{"compound": "ZnSnSSe", "space_group": "P6₃mc", "system": "+1% biaxial strain in the (0001) plane", "method": "MS-PBEl", "hole mass (harmonic mean over directions) [m_e]": 0.632}
{"compound": "YOBr (yttrium oxide bromide)", "space_group": "P4/nmm", "method": "r2SCAN+rVV10", "hole mass (harmonic mean over directions) [m_e]": 0.967}
{"compound": "K₄InBrCl₄", "space_group": "Cm", "system": "-1.2% biaxial strain in the (001) plane", "method": "SOGGA", "hole mass (harmonic mean over directions) [m_e]": 0.862}
{"compound": "chlorothiazide (C₇H₆ClN₃O₄S₂)", "space_group": "P1", "system": "+1.5% biaxial strain in the (001) plane, other dimensions held", "method": "DFT-LDA", "remark": "doubtful", "hole mass (harmonic mean over directions) [m_e]": 6.851}
{"compound": "SrAsP₂", "space_group": "P1̄", "method": "TASK", "hole mass (harmonic mean over directions) [m_e]": 0.556}
{"compound": "La₂Si₂O₇ (lanthanum pyrosilicate)", "space_group": "P2₁", "method": "SCAN+rVV10", "remark": "doubtful", "hole mass (harmonic mean over directions) [m_e]": 2.791}
{"compound": "LiCa₂AgCl₆ (lithium calcium silver chloride)", "space_group": "R3", "method": "rSCAN", "remark": "doubtful", "hole mass (harmonic mean over directions) [m_e]": 3.675}
{"compound": "Cs2Rb2TeSe", "space_group": "Aem2", "method": "r²SCAN", "remark": "doubtful", "hole mass (harmonic mean over directions) [m_e]": 2.703}
{"compound": "HfZrO4", "space_group": "Cmmm", "system": "+1.5% shear strain between [100] and [001]", "method": "GGA-PBEsol", "hole mass (harmonic mean over directions) [m_e]": 1.947, "energy relative to the unstrained cell [meV/atom]": 0.914, "shear stress [GPa]": 1.549}
{"compound": "Ge5H10N2Te2", "space_group": "C2/c", "system": "at 6 GPa", "method": "r2SCAN+rVV10", "remark": "doubtful", "hole mass (harmonic mean over directions) [m_e]": 0.971}
{"compound": "C₃IN", "space_group": "P2₁/m", "method": "r²SCAN", "remark": "doubtful", "hole mass (harmonic mean over directions) [m_e]": 1.857}
{"compound": "B8 baria", "system": "at 16 GPa", "method": "r²SCAN", "remark": "doubtful: two programs disagree under PBEsol", "hole mass (harmonic mean over directions) [m_e]": 1.029}
{"compound": "Na₂In₂S₃Te", "space_group": "C2", "system": "on the lattice of Ag2In2S3Te", "method": "GGA-PBEsol", "hole mass (harmonic mean over directions) [m_e]": 0.551}
{"compound": "Ce₂HfO₆ (cerium hafnium oxide)", "space_group": "P3̄m1", "method": "optB86b-vdW", "hole mass (harmonic mean over directions) [m_e]": 1.883}
{"compound": "Mg₃SnSe₂Te₂", "space_group": "R3m", "system": "-1.2% biaxial strain in the (11-20) plane", "method": "r²SCAN", "hole mass (harmonic mean over directions) [m_e]": 0.486, "energy relative to the unstrained cell [meV/atom]": 2.401, "mean in-plane stress, positive in tension [GPa]": -1.286}
{"compound": "alpha-nitrogen (N)", "system": "at 0.5 GPa", "method": "rev-vdW-DF2", "remark": "doubtful: the pseudopotential, basis or grid may have caused an error", "hole mass (harmonic mean over directions) [m_e]": 7.033}
{"compound": "SiO₂ (silicon(IV) oxide)", "space_group": "P6₃22", "system": "-1.6% uniaxial strain along [11-20]", "method": "DFT-LDA", "remark": "doubtful", "hole mass (harmonic mean over directions) [m_e]": 1.624}
{"compound": "Ba2InGaO5", "space_group": "Cm", "system": "-0.5% biaxial strain in the (001) plane", "method": "DFT-LDA", "hole mass (harmonic mean over directions) [m_e]": 3.184}
{"compound": "PbPtO₄ (lead platinum oxide)", "space_group": "I4₁md", "method": "r²SCAN", "remark": "doubtful", "hole mass (harmonic mean over directions) [m_e]": 2.429}
{"compound": "CaInGaTe4", "space_group": "I-4", "method": "GGA-PBEsol", "hole mass (harmonic mean over directions) [m_e]": 0.488}
{"compound": "Zn₂OCl₂", "space_group": "Fddd", "system": "+0.5% uniaxial strain along [001]", "method": "GGA-PBEsol", "hole mass (harmonic mean over directions) [m_e]": 1.251, "energy relative to the unstrained cell [meV/atom]": 0.128, "uniaxial stress, positive in tension [GPa]": 0.479}
{"compound": "monoclinic benzene (C₆H₆)", "space_group": "P2₁/c", "system": "at 1.5 GPa", "method": "GLLB-SC", "remark": "doubtful", "hole mass (harmonic mean over directions) [m_e]": 3.022}
{"compound": "Ba₂MnP₂O₈", "space_group": "C2/m", "method": "r²SCAN", "remark": "doubtful", "hole mass (harmonic mean over directions) [m_e]": 1.960}
{"compound": "Y₃InS₆ (yttrium indium sulfide)", "space_group": "Cmc2₁", "system": "-0.75% uniaxial strain along [100]", "method": "GGA-PBEsol", "remark": "doubtful", "hole mass (harmonic mean over directions) [m_e]": 0.613}